BiLuO₄ [P2/c] by HSE06 hybrid DFT (remark: doubtful) => theoretical smallest direct gap 2.368 eV, hole mass (harmonic mean over directions) 1.988 m_e, shear modulus (Hill average) 28.51 GPa, Young's modulus (Hill average) 80.52 GPa, Poisson's ratio (Hill average) 0.412, longitudinal speed of sound in a polycrystal 4.402 km/s
Mg₂S₄SeZn₃ [R3m] by HSE06 hybrid DFT => theoretical smallest direct gap 2.871 eV
InO [I4/mmm], +2% biaxial strain in the (001) plane, other dimensions held by r2SCAN meta-GGA => theoretical smallest direct gap 0.704 eV
BrH₃S [R3m], uniaxial [1-100] strain of +3% by PBEsol+D4 => theoretical smallest direct gap 4.348 eV